Simulation summary

At the r2SCAN level, Ta₃Al on amorphous HfSiO₄ (remark: a learned potential made the glass; this method failed a lab check: effective work function on HfO₂) shows a Φm,eff of 4.088 eV. According to HSE06 + SOC, In₀.₈₁₂₅Al₀.₁₈₇₅As/GaAs₀.₅₆₂₅Sb₀.₄₃₇₅ on InP(001) has a conduction band offset Ec(GaAs₀.₅₆₂₅Sb₀.₄₃₇₅) − Ec(In₀.₈₁₂₅Al₀.₁₈₇₅As) of 0.323 eV, a valence band offset Ev(In₀.₈₁₂₅Al₀.₁₈₇₅As) − Ev(GaAs₀.₅₆₂₅Sb₀.₄₃₇₅) of -0.384 eV, a computed energy gap of In₀.₈₁₂₅Al₀.₁₈₇₅As of 0.751 eV and a computed energy gap of GaAs₀.₅₆₂₅Sb₀.₄₃₇₅ of 0.690 eV.